DFT results

Compound  Space group  System  Method  Remark  E_f [eV]
ScHf₂Co₄Si₄  C2/m, no. 12  point defect V_Hf (q = 0), relative to the pure elements, supercell of 33 atoms  GGA-PBEsol  doubtful: it relaxed to a cell whose proportions differ from the given one's by over 8%  4.61
YB  Cmcm, no. 63  point defect V_B (q = 0), in the boron-rich limit, using a cell of 36 atoms  r²SCAN  doubtful  2.32
ThOsSi₃  I4mm, no. 107  point defect V_Os (q = 0), relative to the pure elements, supercell of 25 atoms  PET-MAD-S 1.6 (machine-learned potential)  -  2.34
ZrTi₂VN₄  F222, no. 22  point defect Ti_V (q = 0), relative to the pure elements, supercell of 32 atoms  GGA-PBEsol  -  -1.74